formula  theory  remark  result
melt-quenched amorphous GeO2-doped SnO2 (22 mol% GeO2)  r²SCAN+rVV10  a learned potential made the glass; this method failed its lab check; its conductivities tend to be low  kAF (T = 300 K) 0.756 W/(m K); thermal diffusivity (300 K) 0.311 mm²/s
melt-quenched amorphous HfO2-ZrO2-La2O3 (molar ratio 64.1:25.4:10.5)  r²SCAN+rVV10  a learned potential made the glass  average Born effective charge of Hf 4.92 e; average Born effective charge of La 4.29 e; average Born effective charge of O -2.53 e; average Born effective charge of Zr 4.99 e